A neutral S-on-Se antisite defect (site 4 of 7) in a sheet of Sn4SSe7 (36 atoms per supercell) was studied in PBE (remark: doubtful), where its CBM depth below vacuum equals 5.32 eV. Within PBE, the (110) surface of Y-Ru-Bi compound YRuBi (F-43m) (d_slab = 7.1 Å) is found to have a work function φ of 3.62 eV. A neutral Mo-site vacancy in A15 Mo3Ga (in the gallium-rich limit, using a cell of 32 atoms) was studied in PBE, where its energy of formation equals 2.72 eV. The (100) surface of TiSiO4 (Cmmm) (d_slab = 12.6 Å) was studied in WC, where its calculated E_gap equals 1.33 eV. Substitutional Si on the B site in calcite-type GaBO3 (R-3c) (site fraction 1/8) was studied in PBE, where its substitution energy E_sub equals 2.59 eV. Within LDA, an isolated sheet of VF4 (vanadium fluoride) (P2_1/c) (layer number N = 1) is found to have a net magnetization of 0.20 Bohr magnetons per atom. Substitutional Bi on the In site in La3InN (lanthanum indium nitride) (P4/mmm) (-1.2% equibiaxial strain parallel to (001), Bi doping level 16.7%) was studied in PBEsol, where its N(E) within ~0.4 eV of E_F equals 0.544 states/eV per atom. Within r2SCAN, VMo2NbO8 (vanadium molybdenum niobium oxide) (Pmmm) (remark: doubtful) is found to have a cell volume per atom of 10.9 Å^3/atom. B4N3P (R-3m) was studied in r2SCAN, where its calculated E_g (direct) equals 3.215 eV. The (001) surface of cubic Ti2C (d_slab = 8.6 Å) was studied in PET-OMat-S (machine-learned potential), where its surface energy equals 1.81 J/m². Mg4ZnO5 (R-3m) was studied in PBE+D4 (remark: doubtful: it includes the strain energy of another functional's geometry), where its heat of formation equals -2.50 eV/atom. Within PBEsol, a neutral Se-site vacancy (site 1 of 2) in Zn3S2Se (P3m1) (36-atom cell, chemical potentials of the pure elements) is found to have an energy of formation of 3.20 eV.